Calculated properties

crystal; space group; theory; density ρ [g cm⁻³]; energy above the convex hull of competing phases [meV atom⁻¹]
Ge1 Mo1 O5; P4/n; r²SCAN+U; 4.74; 54